crystal  space group  case  functional  remark  result  measured
Cd$_{2}$SnPbBi$_{4}$  I$\bar{4}$  -  HSE06  -  density of states N(E) averaged over approximately E$_{F}$ ± 0.4 eV 0.117 states/eV per atom; alloy formation enthalpy from the I$\bar{4}$2d parent compounds CdSnBi$_{2}$ and CdPbBi$_{2}$ -0.234 meV atom⁻¹  -
Ba4Y3LuO10  Cm  -1% biaxial strain in the (010) plane  vdW-DF-cx  -  computed direct band gap 2.700 eV  -
ilmenite-type CaPbO3  R-3  -  HISS+SOC  -  electron effective mass 0.40 m0  -
Tl2Se  P-3m1  on the lattice of In2Se  HSE06  without LO-TO splitting  highest optical phonon frequency at Γ 116 1/cm  -
NaBaLaI$_{6}$  P3  -  r2SCAN+D3(BJ)  doubtful: it includes the strain energy of another functional's geometry  E$_{form}$ -2.06 eV/atom  -
ordered Ga$_{0.25}$Al$_{0.75}$As  Pmm2  -  r²SCAN  -  direction-averaged optical dielectric constant 8.916; directionally averaged long-wavelength refractive index 2.986  Ga0.25Al0.75As (alloy, F-43m): refractive index = 3.027 (film, at 1550 nm, m-line grating coupling)
NiGe$_{3}$Se$_{2}$Te$_{2}$  Cm  using the SnGe$_{3}$Se$_{2}$Te$_{2}$ cell parameters  GGA-PBEsol  without LO-TO splitting  highest optical phonon frequency at Γ 214 1/cm  -
Ti2Nb3CN4  P-6m2  -  PET-OMat-S (machine-learned potential)  -  B$_{0}$ 272 GPa  -
diiron phosphide (Fe$_{2}$P)  I4/mcm  -  r2SCAN+rVV10  -  E$_{form}$ -0.12 eV/atom  Fe2P (P-62m): formation enthalpy = -163 kJ/mol (298 K)
Cu$_{6}$Ga$_{2}$N  Fm$\bar{3}$m  -  LDA  -  softest optical mode frequency at q = 0 (negative if unstable) 81.55 1/cm  -
B4 magnesium oxide  -  -  r²SCAN  -  highest Γ-point phonon frequency of the simulation cell 570.1 1/cm  -
Zr2S  P63/mmc  -  LDA  -  density of states N(E) averaged over approximately E$_{F}$ ± 0.2 eV 0.432 states/eV per atom  -
Ca$_{3}$At$_{2}$I$_{4}$  P$\bar{1}$  -  r2SCAN+D3(BJ)  -  E$_{form}$ -2.04 eV/atom  -
ScPdCuGe$_{2}$  I$\bar{4}$m2  (001)-plane biaxial strain: -3.6%  r²SCAN  -  density of states N(E) averaged over approximately E$_{F}$ ± 0.2 eV 0.360 states/eV per atom; elastic strain energy 22.53 meV atom⁻¹; average in-plane normal stress (+ tensile, − compressive) -6.372 GPa  -
cadmium silicon phosphide chalcopyrite  -  (100) in-plane biaxial strain of +2%, no out-of-plane cell relaxation  r²SCAN  -  ε$_{s}$ 12.6  -
cadmium oxide (CdO)  Fm$\bar{3}$m  -  rVV10  -  E$_{form}$ -1.19 eV/atom  formation enthalpy = -258.2 kJ/mol (fcc, 298 K)